DFT results

- amorphous InGaZnO4 cooled from the melt at 3 K/ps, O atom (of those within 4 Å) whose 1s level changes most at an O vacancy (charge +2): r²SCAN ΔSCF (remark: not checked against measurements; a learned potential made the glass; without the cell's charged background, about 0.2 eV higher per unit of positive charge; some sites aren't minima in HSE06; some sites include a lasting rearrangement of the glass) average O 1s binding energy shift of the 3 O atoms coordinated by 1 In, 1 Ga and 1 Zn, with respect to the O average in the defect-free film -0.07 eV, average O 1s binding energy shift of the 3 O atoms coordinated by 1 In, 1 Ga and 2 Zn, with respect to the O average in the defect-free film 0.44 eV